First-principles data

compound & symmetry & method & result & experiment \\
\hline
In$_{27}$AsP$_{26}$ & F$\bar{4}$3m & DD-r²SCANH with spin-orbit coupling & calculated bandgap energy 1.50 eV & - \\
B2 TiNi & Pm-3m & DFT (r2SCAN) & heat of formation -0.33 eV per atom & formation enthalpy -15.9 kcal/mol (CsCl type, 298 K) \\